Simulation summary

Formula & Case & Theory & Remark & Mean change on doping in the bond vectors of cation layer 1 (counted from the polarization's positive face) [Å] & Mean change on doping in the bond vectors of cation layer 2 (counted from the polarization's positive face) [Å] & Mean change on doping in the bond vectors of cation layer 3 (counted from the polarization's positive face) [Å] & Mean change on doping in the bond vectors of cation layer 4 (counted from the polarization's positive face) [Å] & Mean change on doping in the bond vectors of cation layer 5 (counted from the polarization's positive face) [Å] & Mean change on doping in the bond vectors of cation layer 6 (counted from the polarization's positive face) [Å] \\
\hline
isolated slab with 6 metal-atom layers built from bulk ferroelectric Pca21 Hf$_{0.5}$Zr$_{0.5}$O$_{2}$ in the (001) orientation & polar axis c, Hf and Zr in alternate planes, 1×2 cell, with 2 × (OH⁻ added on the positive face and H⁺ added on the negative face), doped with 2 In for Hf and 1 O vacancy per 53 Å² cell, dopants in the outermost cation layer at the polarization's negative face & r²SCAN+rVV10 & not checked against measurements; includes a lasting rearrangement of the host & 0.00 & 0.01 & 0.02 & 0.06 & 0.21 & 0.67 \\
isolated slab with 6 metal-atom layers built from bulk ferroelectric Pca21 HfO$_{2}$ in the (111) orientation & polar axis c, with 1 × (OH⁻ added on the positive face and H⁺ added on the negative face), doped with 1 Ti for Hf per 45 Å² cell, dopants in the outermost cation layer at the polarization's positive face & r²SCAN+rVV10 & not checked against measurements & 0.10 & 0.02 & 0.01 & 0.00 & 0.00 & 0.00 \\